AM05 run on CaAcGaO4 (I4mm), on the lattice of SrAcGaO4 finished: average high-frequency dielectric constant = 4.424, mean long-wavelength refractive index = 2.103, linear birefringence (e-ray index minus o-ray index) = 0.006
r²SCAN run on BaPt4O8 (R-3m) (remark: doubtful: a missing or small moment may come from starting with too little spin, or none) finished: DOS near EF (about ±0.4 eV) = 0.623 states/eV per atom
r²SCAN run on Cs1 F6 K1 Se1 (P312, no. 149) finished: me* = 2.34 m_0
WC run on Mo1 Ta7 (Cmmm, no. 65), -2.4% biaxial strain in the (010) plane, other dimensions held finished: DOS near EF (about ±0.2 eV) = 1.118 states/eV per atom
WC run on Lu4S4TeSe (C2/m) (remark: doubtful: it includes the strain energy of another functional's geometry) finished: mixing enthalpy with respect to Immm Lu2S2Se and Immm Lu2S2Te = 12.02 meV/atom
HSE06 run on Cr1 Li3 Mo2 O6 (C2/m, no. 12) (remark: not the ground state; doubtful) finished: total magnetic moment per atom = 0.1 μB per atom
r²SCAN run on Al1 In4 N1 Sb4 (R3m, no. 160) (remark: without LO-TO splitting) finished: highest Γ-point phonon frequency = 513 cm^-1
HSE06 run on Bi2 Ca2 S1 Sr2 (I4/mmm, no. 139) finished: unit cell dimension a = 5.229 Å, cell length c = 17.42 Å, crystallographic density Dx = 4.920 g/cm³, average distance from each atom to its closest neighbor = 2.953 Å
HSE06 run on Cs1 F6 Li4 Rb1 (Cmmm, no. 65) finished: me* = 0.56 m_0
GGA-PBEsol run on In2 Sn1 Sr1 Zn1 (I4mm, no. 107) finished: B0 = 46 GPa
GGA-PBEsol run on ordered Mg0.5Zn0.5O (P4/mmm, no. 123), -1.5% uniaxial strain along [110] finished: mean atomic volume = 10 Å³ per atom
PET-OMAD-S (machine-learned potential) run on B2 Ga1 Lu1 O6 (R-3, no. 148) finished: B0 = 148 GPa
GGA-PBEsol run on Cd2 Mg3 O6 Zn1 (P1, no. 1) finished: crystallographic density Dx = 4.848 g/cm³, average distance from each atom to its closest neighbor = 2.005 Å, unit cell dimension a = 5.778 Å, lattice constant b = 5.778 Å, cell length c = 5.787 Å, average distance from the O site to its 4 nearest neighbors = 2.048 Å
GGA-PBEsol run on TiTa3Nb2N6 (R32) finished: mean atomic volume = 10 Å³ per atom
rVV10 run on ordered TlOCl0.5I0.5 (Pmm2, no. 25) finished: mean atomic volume = 24 Å³ per atom
HSE06 run on Cs1 P1 S1 Se2 (Immm, no. 71), -1.6% uniaxial strain along [100] finished: lowest Γ-point phonon frequency excluding acoustic modes (imaginary reported as negative) = 28.92 cm^-1